Computed values

crystal  symmetry  system  theory  remark  result
surface dissociation step Al(CH3)2ClF* + * → Al(CH3)2F* + Cl* on Al/Ru-terminated RuAl(110)  -  -  r2SCAN+rVV10//rev-vdW-DF2  the same calculation in rev-vdW-DF2 missed its lab check; an adsorbate has partly split; the slab's lower magnetic state isn't used  activation barrier from the adsorbed reactant 0.04 eV
amorphous In-Ga oxide (In:Ga = 2:1)  -  Ga atom (bonded to 4 O; 3.48 Å from the defect) at an O vacancy (charge 0; the missing O was bonded to 4 In; nearest metals In at 1.7 Å, In at 1.9 Å, In at 2.3 Å, In at 2.4 Å and Ga at 3.5 Å)  HSE06 on r2SCAN geometries  such values missed their lab check; a learned potential made the glass; it may ionize in a larger cell; the sign means little, as η is near 1  quadrupole coupling C_Q of ⁷¹Ga -19.8 MHz
protolytic elimination of CH3CHCH2 from Mo(CH2CHCH2)4 + N2H4 to form Mo(CH2CHCH2)3(NH2NH) in the gas phase  -  -  PW6B95-D3(BJ)//ωB97X-D3(BJ)  the same calculation in ωB97M-V missed its lab check on transition metals' reaction enthalpies  reaction enthalpy at 298 K -43.0 kJ/mol
Ir(CH2CHCH2)(CO)3* dissociation into Ir(CH2CHCH2)(CO)2* and CO* on Ir(111) with 5.6 preadsorbed NH per nm²  -  lateral cell area: 1.61 nm²  r2SCAN+rVV10//rev-vdW-DF2  the same calculation in rev-vdW-DF2 missed its lab check on clean surfaces' barriers; the layer has a lower arrangement that the search missed; the layer rearranges into a higher form than its reference, and a lower one may exist; the search may have missed a lower arrangement of the layer  energy of the transition state relative to the gas-phase reactant -3.49 eV
TaC  Fm-3m  Sb migration by the vacancy mechanism, on Ta's site, paired with a vacancy of Ta  r2SCAN meta-GGA  not checked against measurements  solute-vacancy binding energy (positive if they attract) 0.12 eV
amorphous oxide with a metal composition of In:Ga:Zn = 3:2:1  -  O atom (bonded to 2 In and 1 Ga; 3.23 Å from the defect) at interstitial H (charge +1; as a hydroxyl; nearest metals In at 2.5 Å, Zn at 2.5 Å, Zn at 2.8 Å, In at 2.9 Å and In at 3.0 Å)  r2SCAN meta-GGA  not checked against measurements; a learned potential made the glass; without the cell's charged background, about 0.2 eV higher per unit of positive charge; with the core hole its sign may differ  initial-state O 1s binding-energy shift (relative to its element's mean in the defect-free film) 0.11 eV; initial-state O 1s binding-energy shift (relative to the same atom without the defect) 0.02 eV
wurtzite AlN  #186  substitutional Ti impurity at the Al site paired with a substitutional Zr impurity at the Al site, charge 0, spin 1, about Cs symmetry, nucleus: Zr with 5 N at 2.03 to 2.70 Å, part of the defect, 2.81 Å from the atom with the most spin  PBEsol on HSE06 geometries  hardly checked against measurements for such a metal; the ground state is unsure; much of the isotropic part may be the PAW potential's error; the isotropic part is numerically unsure by about 3 MHz; the orbital term is left out, and may be large; the isotropic part lacks core polarization  isotropic ⁹¹Zr hyperfine coupling a 13.1 MHz
adsorbate-free Al(111)  -  reaction NH2* → NH* + H* (ligand's decomposition on a metal; following NH3 → NH2* + H), lateral cell area of 1.10 nm²  transition-state theory on RPBE//r2SCAN+rVV10  not checked against measurements  log10 of the rate constant of crossing the barrier in s⁻¹ (100 °C) -2.0; log10 of the rate constant of crossing the barrier in s⁻¹ (200 °C) 1.2; log10 of the rate constant of crossing the barrier in s⁻¹ (300 °C) 3.3; log10 of the rate constant of crossing the barrier in s⁻¹ (400 °C) 4.8
ordered Mg0.25Zn0.75Se  #215  substitutional Sc impurity at the Mg site, chemically ordered alloy, growth conditions giving the lowest formation energy, Δμ(Sc) = -2.4 eV, Δμ(Mg) = -1.24 eV with respect to elemental Sc and Mg  r2SCAN with HSE06 band edges + a polaron self-interaction correction  not checked against measurements  formation energy with Fermi level at valence band top (charge 0) 1.55 eV
reaction SiH3Cl* → SiH3* + Cl* on Ni-terminated δ-Ni2Si(100) (axes b < a < c) precovered with 5.7 CO per nm²  -  lateral cell area: 1.05 nm²  r2SCAN+rVV10//rev-vdW-DF2  not checked against measurements; the layer rearranges into a higher form than its reference, and a lower one may exist; it may split as it lands  reaction energy (each species adsorbed separately) 0.01 eV
amorphous oxide with a metal composition of In:Ga:Zn = 1:4:1  -  O atom (bonded to 3 Ga; 3.08 Å from the defect) at interstitial H (charge -1; as H on metal; nearest metals Zn at 1.6 Å, Ga at 1.8 Å, Ga at 2.4 Å, Ga at 2.8 Å and Ga at 2.9 Å)  r2SCAN meta-GGA  not checked against measurements; a learned potential made the glass; usually not the lowest form at this charge; includes a lasting rearrangement of the glass; without the cell's charged background, about 0.2 eV higher per unit of positive charge; with the core hole its sign may differ  initial-state O 1s binding-energy shift (relative to its element's mean in the defect-free film) 0.29 eV; initial-state O 1s binding-energy shift (relative to the same atom without the defect) 0.30 eV
six-coordinate site of α-AlF3(01-12)  -  reaction Al(tfac)2* + F* → Al vacancy + AlF(tfac)2(g) (tfac = trifluoroacetylacetonate) at a top Al atom (originally bonded to 6 F), A = 1.92 nm² per surface cell  RPBE//r2SCAN+rVV10  not checked against measurements; a state may be metastable  desorption energy of the etch product 0.94 eV